Cd3ZnSe4 (Cmmm); PET-MAD-S 1.6 (machine-learned potential); min. optical phonon freq. at Γ (imag. as negative) -66.89 cm-1
CuCoNi (I4mm); EAM (force field); min. optical phonon freq. at Γ (imag. as negative) 165.8 cm-1